Calculated properties

Sr2Ga3 (space group Fdd2), (100) face, 10.4 Å film | SG4 | calculated E_gap: 0.00 eV
CsRb2Ag3AsP (space group R3m) | r2SCAN | VRH shear modulus G: 11.19 GPa | Young's modulus (Voigt–Reuss–Hill average): 29.11 GPa | ΔE_mix vs. R-3m CsRb2Ag3As2 and R-3m CsRb2Ag3P2: 0.760 meV atom⁻¹ | Poisson's ratio (Hill): 0.300 | speed of sound (longitudinal, polycrystalline): 2.788 km s⁻¹ | speed of sound (shear waves, polycrystal): 1.490 km s⁻¹